Formula & Space group & System & Theory & Remark & Formation energy E_f [eV] \\
\hline
SnGeS2Se2 & C2/m & neutral Se vacancy, 36-atom cell, from the pure elements & PET-OMAD-S+D3(BJ) (machine-learned potential) & - & 1.1 \\
O₅Ta₂ & Pbam, no. 55 & neutral oxygen vacancy (site 2 of 3), 28-atom cell, O-rich & GGA-PBEsol & doubtful: it includes the strain energy of another functional's geometry & 6.3 \\
PbSnTe₂ & P1̄, no. 2 & neutral lead vacancy, 32-atom cell, from the pure elements & MACE-MPA-0 (machine-learned potential) & - & 0.9 \\
ε-HfH2 & I4/mmm & neutral Hf vacancy, 48-atom cell, H-rich & PET-OMAD-S (machine-learned potential) & - & 0.2 \\
AsCdPSn & R3m, no. 160 & neutral cadmium vacancy, 28-atom cell, from the pure elements & LDA & doubtful: it includes the strain energy of another functional's geometry & 1.6 \\
STeZn₂ & R3m, no. 160 & neutral zinc antisite on the tellurium site, 28-atom cell, from the pure elements & GGA-PBEsol & - & 2.6 \\
Pb2HfTiO6 & I4mm & neutral O vacancy (next to 1 Ti), 30-atom cell, from the pure elements & r²SCAN & doubtful: it includes the strain energy of another functional's geometry & 5.6 \\
Ga2AlAsSb2 & Cm & neutral As-on-Sb antisite (site 1 of 4), 36-atom cell, from the pure elements & r²SCAN & doubtful: it includes the strain energy of another functional's geometry & -0.2 \\
Bi₃SbTe₆ & Cm, no. 8 & neutral bismuth vacancy (site 1 of 3), 30-atom cell, from the pure elements & LAK & doubtful: it includes the strain energy of another functional's geometry & 1.8 \\
AlBiFe₂O₆ & R3, no. 146 & neutral lithium interstitial, 40-atom cell, from the pure elements & r2SCAN+rVV10 & doubtful: it includes the strain energy of another functional's geometry & -1.6 \\
AuLi₃ & Fm3̄m, no. 225 & neutral gold vacancy, 32-atom cell, Au-rich & GGA-PBEsol & - & 1.7 \\
Mg₃O₄Zn & R3̄m, no. 166 & neutral oxygen vacancy (next to 3 Mg and 3 Zn), 32-atom cell, from the pure elements & GGA-PBEsol & - & 5.3 \\
GaIrTh & P31m, no. 157 & neutral thorium vacancy, 27-atom cell, from the pure elements & PET-MAD-S 1.6 (machine-learned potential) & - & 4.4 \\
GeO₈Si₂Sn & Cmmm, no. 65 & neutral oxygen vacancy (next to 1 Ge and 2 Si), 24-atom cell, from the pure elements & GGA-PBE & - & 4.0 \\
Cu2Al3 & P-3m1 & neutral C interstitial, 30-atom cell, Al-rich & AM05 & doubtful: it includes the strain energy of another functional's geometry & 2.1 \\
C₃Nb₄Ta₂ & Cm, no. 8 & neutral tantalum vacancy (site 2 of 2), 27-atom cell, from the pure elements & r²SCAN & doubtful: it includes the strain energy of another functional's geometry & 4.9 \\